Calculated properties

the study of doping limits (r²SCAN, against HSE06's band edges) predicts that B-type Sc2O3 in C2/m has an n-type doping limit below the conduction band minimum of -0.32 eV and a p-type Fermi level limit above E_v of 0.97 eV.

the study of doping limits (r²SCAN, against HSE06's band edges) predicts that monoclinic O3W in P21/c has an n-type doping limit below the conduction band minimum of -0.84 eV and a p-type Fermi level limit above E_v of 1.58 eV.

the study of doping limits (r²SCAN, against HSE06's band edges) predicts that orthorhombic Be2CdSe3 in Fdd2 has an n-type doping limit below the conduction band minimum of 0.918 eV and a p-type Fermi level limit above E_v of -0.36 eV.

the study of doping limits (r²SCAN+rVV10, against HSE06's band edges) gives chalcopyrite AgGaS2 an n-type doping limit below the conduction band minimum of 0.72 eV and a p-type Fermi level limit above E_v of -0.14 eV.